Calculated properties

| compound | system | theory | carbon-hydrogen distance in the activated complex (bond being broken) [Å] | ν$_{imag}$ of the transition state (magnitude, slab frozen) [cm⁻¹] | net adsorbate charge at the transition state from Bader analysis [e] | ZPVE correction to the forward barrier height [eV] |
|---|---|---|---|---|---|---|
| reaction Ru(cymene)(chd)* → Ru(cyclo[C(C(CH3)2)CHCHC(CH3)CHCH])(chd)* + H* on Ru(0001) precovered with 0.6 cymene per nm² | 1.59 nm² cell, chd: 1,3-cyclohexadiene, cymene: p-cymene | rev-vdW-DF2 | 1.47 | 832 | -0.36 | -0.13 |
| H abstraction from adsorbed cyclopentadiene by the Mo(110) surface to form Cp(ads) and H(ads) | - | rev-vdW-DF2 | 1.48 | 920 | -1.16 | -0.16 |
| CCH$_{2}$CHC(ads) → CCHCHC(ads) + H(ads) on the Ir(211) surface | - | rev-vdW-DF2 | 1.52 | 940 | -0.67 | -0.16 |
| CHCHC(O)CHCC(ads) → CCHC(O)CHCC(ads) + H(ads) on the Rh(211) surface | - | rev-vdW-DF2 | 1.59 | 767 | -1.11 | -0.14 |